{"compound": "bare GaN(10-10)", "system": "surface Ga atom (bonded to 3 N, and to O of the adsorbate; 0.1 Å below the adsorbate-free surface's top heavy atom) beside intact adsorbed H2O2, coverage 1.01 per nm²", "method": "r²SCAN ΔSCF on r²SCAN+rVV10 geometries", "remark": "its lab check passed, but had no case like this; its calibration, in a metal, may not carry over; at best metastable, as a reacted form is lower", "Ga 2p3/2 core ionization energy (relative to the vacuum level of the surface with no adsorbate, calibrated using one experimental peak) [eV]": 1122.03}
{"compound": "clean In0.5Ga0.5As(110)", "system": "surface Ga atom (bonded to 3 As, and to F of the adsorbate; 0.4 Å below the adsorbate-free surface's top heavy atom) beside reacted XeF2 (split into Xe (with no bond to the surface), F (on Ga) and F (on As)), coverage 0.69 per nm²", "method": "PBEsol ΔSCF on r²SCAN+rVV10 geometries", "remark": "its lab check passed, but had no case like this; the alloy is an ordered stand-in; its calibration, in a metal, may not carry over; other products may be lower", "Ga 2p3/2 core ionization energy (relative to the vacuum level of the surface with no adsorbate, calibrated using one experimental peak) [eV]": 1121.49}
{"compound": "hydroxylated monoclinic ZrO2(-111), with 4.5 bridging OH per nm²", "system": "Ga atom (bonded to 3 C, and to O of the surface) of intact adsorbed GaEt3, coverage 0.75 per nm²", "method": "PBEsol ΔSCF on r²SCAN+rVV10 geometries", "remark": "its lab check passed, but had no case like this; its calibration, in a metal, may not carry over; a bond of the surface opens", "Ga 2p3/2 core ionization energy (relative to the vacuum level of the surface with no adsorbate, calibrated using one experimental peak) [eV]": 1120.51}
{"compound": "hydroxylated β-Ga2O3(010), with 5.8 terminal OH and 5.8 bridging OH per nm²", "system": "surface Ga atom (bonded to 5 O, and to Cl of the adsorbate; 1.7 Å below the adsorbate-free surface's top heavy atom) beside reacted HCl (split into Cl (on Ga) and H (on O)), coverage 0.73 per nm²", "method": "r²SCAN ΔSCF on r²SCAN+rVV10 geometries", "remark": "its lab check passed, but had no case like this; its calibration, in a metal, may not carry over; other products may be lower", "Ga 2p3/2 core ionization energy (relative to the vacuum level of the surface with no adsorbate, calibrated using one experimental peak) [eV]": 1122.49}
{"compound": "hydroxylated wurtzite ZnO(0001) surface with 5.6 OH per nm² in bridge sites", "system": "Ga atom (in C2H7GaNO; bonded to O and N, and to 2 O of the surface) of the adsorbed product of the step O-Ga(NMe2)2* + H2O → O-Ga(NMe2)(OH)* + HNMe2 (earlier: Ga(NMe2)3 monomer binds at O-H and loses NMe2 as HNMe2), coverage 0.92 per nm²", "method": "PBEsol ΔSCF on r²SCAN+rVV10 geometries", "remark": "its lab check passed, but had no case like this; the slab has an unscreened polarization field; the slab's own field lowers the top's lines by roughly 0.2 eV against the substrate's; its calibration, in a metal, may not carry over; the product may have lower forms", "Ga 2p3/2 core ionization energy (relative to the vacuum level of the surface with no adsorbate, calibrated using one experimental peak) [eV]": 1119.77}
{"compound": "bare NiSi(010), in the setting Pnma, whose b is the shortest axis", "system": "Ga atom (bonded to 3 Cl, and to Si of the surface) of intact adsorbed GaCl3, coverage 0.89 per nm²", "method": "PBEsol ΔSCF on r²SCAN+rVV10 geometries", "remark": "its lab check passed, but had no case like this; the thin slab distorts; the surface is metastable, as it has a lower form; partly dissociated, with a bond stretched by over 18%; its calibration, in a metal, may not carry over; at best metastable, as a reacted form is lower", "Ga 2p3/2 BE (vs. E_F, one-point calibration to experiment) [eV]": 1117.31}
{"compound": "bare (0001)-oriented cobalt surface", "system": "Ga atom (in C2H6Ga; bonded to 2 C, and to 3 Co of the surface) of the adsorbed product of the step GaMe3 → GaMe2* + Me*, coverage 1.19 per nm²", "method": "r²SCAN ΔSCF on r²SCAN+rVV10 geometries", "remark": "its lab check passed, but had no case like this; its calibration, in a metal, may not carry over; the product may have lower forms", "Ga 2p3/2 BE (vs. E_F, one-point calibration to experiment) [eV]": 1116.16}